Compound, Space group, Case, Functional, Remark, Result
zinc blende CdTe, F-43m, "Zr-for-Cd substitution (ZrCd), q = +2", r²SCAN, "such values missed their lab check, which had only other elements", initial-state Te 3d binding-energy shift from the perfect crystal (mean over 4 atoms 2.8 Å from the defect's centre) 0.76 eV; initial-state Cd 3d binding-energy shift from the perfect crystal (mean over 12 atoms 4.7 Å from the defect's centre) 0.58 eV
gaseous YCl2(NiPr2), -, name: dichloro(diisopropylamido)yttrium, binary-encounter-Bethe (BEB) theory on Hartree-Fock orbitals with an ωB97M-V threshold, not checked against measurements, peak total electron-impact ionization cross section 27.5 Å²; electron energy at the peak of the ionization cross section 74 eV
all-amorphous HfO2-on-In3GaZn2O8 stack, -, O atom (bonded to 3 In at 2.17 to 2.42 Å and 1 Hf at 2.21 Å; 5.0 Å from the defect's centre; 1.1 Å into the amorphous In3GaZn2O8 from the interface) at an O vacancy (charge 0; 0.1 Å into the amorphous HfO2 from the interface) in a stack, HSE06 ΔSCF, atoms' shifts narrowly missed their lab check; one small model of the interface, core-level O 1s binding-energy shift (relative to the same atom without the defect) 0.02 eV
4H-SiC, P6_3mc, "F-Al pair (F_i–Al_Si), 4H phase, q = 0, Si lattice site with 4 Si–C distances of 1.88–1.89 Å", r²SCAN, -, Bader charge of C (one atom 2.0 Å from the defect's centre) -2.77 e; Bader charge of C (mean over 2 atoms 2.2 Å from the defect's centre) -2.80 e; Bader charge of C (one atom 2.3 Å from the defect's centre) -1.52 e; Bader charge of Si (one atom 2.9 Å from the defect's centre) 2.74 e; Bader charge of Si (mean over 2 atoms 3.1 Å from the defect's centre) 2.75 e; Bader charge of Si (mean over 2 atoms 3.2 Å from the defect's centre) 2.75 e
β-Si3N4(0001) termination carrying 6.0 NH2 + 6.0 NH per nm², -, "Si atom (in C4H12N2Si; bonded to 2 N, and to N of the surface) of the adsorbed product of the step N-SiH(NMe2)2* + H → N-Si(NMe2)2* + H2 (earlier: SiH(NMe2)3 binds at N-H and loses NMe2 as HNMe2), at a coverage of 0.67/nm²", r²SCAN ΔSCF on r²SCAN+rVV10 geometries, not checked against measurements; the product may have lower forms, core-level Si 2p3/2 binding-energy shift (relative to Si bonded to H and 3 N in gaseous SiH(NMe2)3) -1.43 eV; initial-state part of the Si 2p3/2 shift (relative to Si bonded to H and 3 N in gaseous SiH(NMe2)3) -0.06 eV; final-state (screening) part of the Si 2p3/2 shift (relative to Si bonded to H and 3 N in gaseous SiH(NMe2)3) -1.37 eV
diffusion of the pair of substitutional As and a vacancy on Si sites along the coincidence interface of tetragonal MoSi2(110) with Si-terminated 3C-SiC(111), -, "4:9 surface unit cells, twist angle 0.1°, in-plane strain in SiC of -2% and -2.3%", RPBE, the same calculation in r2SCAN missed its lab check; an idealized interface, segregation energy from the same defect in bulk MoSi2 (negative if bound) -0.86 eV
"amorphous mixed oxide of indium, gallium and zinc in the atomic proportions 2:3:1", -, "Zn atom (neighbours O at 1.92, 1.95, 2.15 and 2.44 Å; H at 1.65 Å; nearest metal In at 3.03 Å; 1.65 Å from the defect) at interstitial H (charge -1; as H on metal; nearest metals Zn at 1.6 Å, Ga at 1.7 Å, Ga at 3.2 Å, Ga at 3.5 Å and Zn at 3.6 Å)", LAK ΔSCF on r²SCAN geometries, "not checked against measurements; a learned potential made the glass; usually not the lowest form at this charge; without the cell's charged background, about 0.2 eV higher per unit of positive charge", core-level Zn 2p binding-energy shift (relative to its element's mean in the defect-free film) -0.40 eV
MoP, P-6m2, "Ga-for-P substitution (GaP), element-rich limits at μi = μi(pure element) or where a vacancy formation energy reaches zero, other compounds neglected", r²SCAN, not checked against measurements, "solution energy (Mo-rich, Ga from bulk Ga) 0.16 eV; solution energy (P-rich, Ga from bulk Ga) 1.58 eV"
the reaction Mo(CH2CHCH2)Cp(CO)2* → Mo(cyclo[CCHCHCHCH])(CH2CHCH2)(CO)2* + H* on Mo(110) precovered with 4.6 O per nm², -, 1.75 nm² cell, optB88-vdW//rev-vdW-DF2, "the same calculation in rev-vdW-DF2 missed its lab check on clean surfaces' barriers; the barrier may be too high, as the path starts above the reactants' lowest state; any barrier to entering the layer is left out", energy of the transition state relative to the gas-phase reactant -2.81 eV
polar o-Hf0.5Zr0.5O2 co-doped on the cation sublattice with Ge (6.25%) and Ce (6.25%), -, "0 GPa, one Hf14Zr14Ge2Ce2O64 quasirandom supercell, spatially uniform +P to −P switching, cross-plane oxygen motion through Pbcm", r²SCAN+rVV10, -, mean travel of the anions relative to the cations 0.801 Å; effective charge of an anion over its travel -2.04 e
the reaction CH3OH* → CH3O* + H* on Ru(0001) precovered with 2.5 acac per nm², -, "1.59 nm² cell, acac: acetylacetonate", harmonic transition-state theory on optB88-vdW//rev-vdW-DF2, the same calculation in rev-vdW-DF2 missed its lab check on clean surfaces' barriers; any barrier to entering the layer is left out, "log10 of the reaction probability per collision from the gas (300 °C, if the layer doesn't block it) -1.2"
bilayer PbCl2 with CdI2-type layers stacked antiparallel in AbC AcB order, -, "stacking written from the bottom layer up, anion sites capitalized", r²SCAN+rVV10, not checked against measurements, computed band gap 3.36 eV